| compound | space group | system | functional | remark | density of states within about 0.4 eV of the Fermi level [states/eV per atom] |
|---|---|---|---|---|---|
| ordered Hf0.5Zr0.5Ir2Zn | P4/mmm | neutral Hf-on-Zr antisite defect, supercell size: 32 atoms | r2SCAN | doubtful | 0.166 |
| Ni2Pt2W | C2/m | neutral W vacancy, supercell size: 30 atoms | LDA | - | 1.125 |
| AuCa2Cu | P4/mmm | Zn on the Cu site, substitution level 1/8 | PBEsol | - | 0.639 |
| Ti2PdAl8 | P4/mmm | neutral Al vacancy (site 1 of 3), 44-atom cell | PBEsol | - | 0.481 |
| C5Ti4Zr2 | R-3m | neutral C vacancy (5-fold site), supercell size: 33 atoms | r2SCAN+D3(BJ)-ATM | - | 0.552 |
| B6CaCr2 | Immm | Co on the Cr site, substitution level 1/6 | MS1 | doubtful: the average over energy may be far from the value at the Fermi level itself, and can even change the other way | 0.400 |
| In7As5Sb2 | Immm | neutral Sb vacancy, 28-atom cell | r2SCAN+SOC | - | 0.385 |
| La2AgSi2 | P4/mbm | - | r2SCAN | - | 0.537 |